First-principles data

Nb<sub>2</sub>SeS<sub>3</sub>Br<sub>4</sub> in Cm, monoclinic
functional: SCAN
calculated electronic band gap: 1.36 eV